crystal  symmetry  functional  remark  bulk modulus [GPa]
Sn2SiC3  Imm2  DFT (LDA)  -  160
HfSc2B6  P6/mmm  hybrid DFT (HSE06)  -  221
SrCu2Cd  R-3m, #166  DFT-PBEsol  -  51
Sc4SnN2S  P-6m2, #187  DFT-PBEsol  -  131
BaInGa3  I-4m2, #119  PET-MAD-S 1.6 (machine-learned potential)  -  46
Na2RaSnSe4  I-42m, #121  DFT-PBEsol  -  28
MgCdV2O7  C2, #5  DFT-PBEsol  -  95
MgYZr2C  P4/mmm, #123  PET-OMAD-S (machine-learned potential)  -  98
PbSi4C2Ge3  Imm2, #44  MACE-MPA-0 (machine-learned potential)  -  67
V3InC2  P63/mmc  PET-MAD-S 1.6 (machine-learned potential)  -  165
CuSnPTe  R3m, #160  DFT-PBEsol  -  63
Gd3Te2Se  P-3m1, #164  DFT-PBEsol  not the ground state  66
NbGaF6  R-3  DFT-PBEsol  -  2
PbHgBr2I2  C2/m, #12  DFT (LDA)  -  19
W6MoRh  Cmmm, #65  SevenNet-l3i5 (machine-learned potential)  -  289
KLiTlSb  R3m, #160  PET-OMat-S (machine-learned potential)  -  14
Al5P3As2  R3m, #160  DFT-PBEsol  -  81
Cu2HgBr2I2  P1  DFT-PBEsol  -  19
TiRuRhAl  F-43m, #216  PET-OMAD-S (machine-learned potential)  -  206
La2OSeF2  R-3m  DFT-PBEsol  -  100
BeCdSn2Sb4  I-42m, #121  MACE-MPA-0 (machine-learned potential)  -  47
MgBePN3  Cm, #8  DFT (r2SCAN)  -  180
Na2HfF6  P-62m, #189  PET-MAD-S 1.6 (machine-learned potential)  -  73
CsRbHgTe  F-43m, #216  WC  -  14